Q: What does GGA-PBEsol give for hafnium(III) nitride (space group R3̄m, no. 166) (along: 0 0 1)?
A: The ideal tensile strength is 74.0 GPa and the elongation at peak tensile stress is 24 %.